- Si(111), with one Cl on each top Si atom, then modified (Cl replaced by F: 7.8 per nm²), recoil ejection of SiF from the surface, kick along the outward normal to the group SiF as a whole, which has 3 Si-Si bonds to the surface and whose Si lies 1.61 Å below the highest atom, 1.15 nm² cell at 0 K, one trajectory after a recoil of 7.584 eV: r2SCAN molecular dynamics mag. moment on the SiF (atomic spheres, 9.47 fs) 0.00 μ_B, mag. moment on the SiF (atomic spheres, 20.12 fs) 0.00 μ_B, mag. moment on the SiF (atomic spheres, 33.9 fs) 0.20 μ_B, mag. moment on the SiF (atomic spheres, 50.61 fs) 0.08 μ_B, mag. moment on the SiF (atomic spheres, 69.39 fs) 0.10 μ_B, mag. moment on the SiF (atomic spheres, 92.28 fs) 0.17 μ_B